[r2SCAN+U] chromium antimonate in #109: maximum altermagnetic spin splitting = 0.40 eV, mean altermagnetic spin-splitting energy ⟨ΔE⟩ = 0.073 eV, E(lowest non-altermagnetic order) − E(lowest altermagnetic order) = 0.0 meV per magnetic atom
[r2SCAN+U] ferric titanate in #9: maximum altermagnetic spin splitting = 0.20 eV, mean altermagnetic spin-splitting energy ⟨ΔE⟩ = 0.053 eV, E(lowest non-altermagnetic order) − E(lowest altermagnetic order) = 31.9 meV per magnetic atom
[r2SCAN+U] manganese dioxide in #60: maximum altermagnetic spin splitting = 0.28 eV, mean altermagnetic spin-splitting energy ⟨ΔE⟩ = 0.053 eV, E(lowest non-altermagnetic order) − E(lowest altermagnetic order) = 0.0 meV per magnetic atom